Computed values

Co4SbAs3S4 in P1 was studied in HSE06, where its energy of formation equals -0.45 eV per atom.